* ZnO: PET-OMat-S+D3(BJ) (machine-learned potential) lowest optical phonon frequency at Γ (imaginary shown as negative) 96.15 cm⁻¹
* Sn₂BrI₃ (P3m1): PBE+D3(BJ) lowest optical phonon frequency at Γ (imaginary shown as negative) 15.65 cm⁻¹, direction-averaged optical dielectric constant 6.490, long-wavelength refractive index n∞ averaged over polarisation directions 2.548
* FeCoNi (I4mm): SevenNet-l3i5 (machine-learned potential) lowest optical phonon frequency at Γ (imaginary shown as negative) 223.7 cm⁻¹
* HfNbTi2O8 (Cm): SevenNet-l3i5 (machine-learned potential) lowest optical phonon frequency at Γ (imaginary shown as negative) 71.55 cm⁻¹
* epsilon-FeSi, uniaxial [111] strain of -1.6%: DFT (r2SCAN) lowest optical phonon frequency at Γ (imaginary shown as negative) 233.9 cm⁻¹
* In₄Ga₂P₃As₃ (Cm): MACE-MPA-0 (machine-learned potential) lowest optical phonon frequency at Γ (imaginary shown as negative) 48.66 cm⁻¹
* Ga₈P₅Bi₂Sb (R3m): PET-OMAD-S (machine-learned potential) lowest optical phonon frequency at Γ (imaginary shown as negative) 21.68 cm⁻¹
* InGaN₂ (P3m1), uniaxial [11̄00] strain of -4.5%: DFT (PBE) lowest optical phonon frequency at Γ (imaginary shown as negative) 100.8 cm⁻¹
* Cs₂ClBr (Fm3̄m): DFT (PBEsol) lowest optical phonon frequency at Γ (imaginary shown as negative) 59.17 cm⁻¹, direction-averaged optical dielectric constant 3.068, long-wavelength refractive index n∞ averaged over polarisation directions 1.752, extraordinary minus ordinary refractive index 0.000
* Ni₉Pt₂Pd (P4/mmm): SevenNet-l3i5 (machine-learned potential) lowest optical phonon frequency at Γ (imaginary shown as negative) 73.00 cm⁻¹
* CaSrZr₂O₆ (Cmmm): DFT (PBEsol) lowest optical phonon frequency at Γ (imaginary shown as negative) -117.7 cm⁻¹
* CuPt-ordered GaAlAs₂, uniaxial [0001] strain of -4.5%: GFN1-xTB (tight binding) lowest optical phonon frequency at Γ (imaginary shown as negative) 36.33 cm⁻¹
* Ba₂ZrPbO₆ (P4/mmm): MACE-MPA-0 (machine-learned potential) lowest optical phonon frequency at Γ (imaginary shown as negative) -60.51 cm⁻¹
* TiS₂ (P3̄m1), with the lattice vectors of ZrS₂: PBE+D3(BJ) lowest optical phonon frequency at Γ (imaginary shown as negative) -40.12 cm⁻¹
* Hf₂Nb₂MoC₅ (R3̄m): MACE-MPA-0 (machine-learned potential) lowest optical phonon frequency at Γ (imaginary shown as negative) -60.78 cm⁻¹
* AlPt2 (I4/mmm): DFT (r2SCAN) lowest optical phonon frequency at Γ (imaginary shown as negative) 67.35 cm⁻¹
* Hg2GaAlS4 (I-4): MACE-MPA-0 (machine-learned potential) (remark: doubtful: it relaxed to a cell whose proportions differ from the given one's by over 8%) lowest optical phonon frequency at Γ (imaginary shown as negative) -26.56 cm⁻¹
* SiGe (Pm): MACE-MPA-0 (machine-learned potential) lowest optical phonon frequency at Γ (imaginary shown as negative) 78.03 cm⁻¹
* Hf₄Zr₃C₃N₄ (I4mm): PET-MAD-S 1.6 (machine-learned potential) lowest optical phonon frequency at Γ (imaginary shown as negative) 64.91 cm⁻¹
* ZrNbSi₂ (Pmmm): PET-OMAD-S (machine-learned potential) lowest optical phonon frequency at Γ (imaginary shown as negative) -86.67 cm⁻¹
* alpha-Na₂MoO₄, uniaxial [001] strain of +1%: DFT (PBEsol) lowest optical phonon frequency at Γ (imaginary shown as negative) 109.2 cm⁻¹, direction-averaged optical dielectric constant 2.933, long-wavelength refractive index n∞ averaged over polarisation directions 1.713, extraordinary minus ordinary refractive index 0.005 [experiment: unstrained Na2MoO4 (Fd-3m): refractive index = 1.714]
* Nb₂Zr₂C₃N (R3̄m): PET-MAD-S 1.6 (machine-learned potential) lowest optical phonon frequency at Γ (imaginary shown as negative) 91.83 cm⁻¹
* MgSiN₂ (P3m1), with the lattice vectors of MgGeN₂: DFT (PBEsol) lowest optical phonon frequency at Γ (imaginary shown as negative) 213.2 cm⁻¹
* CoNi₂Al₆ (I4/mmm): SevenNet-0 (machine-learned potential) lowest optical phonon frequency at Γ (imaginary shown as negative) 104.1 cm⁻¹